Calculated properties

## In3Al2GaP5As (space group P1)
PET-OMAD-S (machine-learned potential) results
cell volume per atom: 23.1 Å³ per atom

## scandium aluminum nitride (Sc3AlN4) (space group R-3m)
MACE-MPA-0 (machine-learned potential) results
cell volume per atom: 10.7 Å³ per atom